DFT results

Formula; Symmetry; Functional; Remark; Mixing energy relative to MgCdS2 and MgCdSe2 in the P3m1 structure [meV atom⁻¹]
Mg3Cd3Se4S2; Cm; PBE+D2; doubtful: it includes the strain energy of another functional's geometry; 1.431